Simulation summary

1. Cd6S4SeTe (R3), Hg substituting for Cd (next to 3 S and 1 Se), 1 in 12: r2SCAN+D3(BJ) substitution energy E$_{sub}$ 1.15 eV
2. YLaMg$_{4}$ (F$\bar{4}$3m, cubic), calcium-for-yttrium substitution, 1 in 8: HSE06 substitution energy E$_{sub}$ -0.04 eV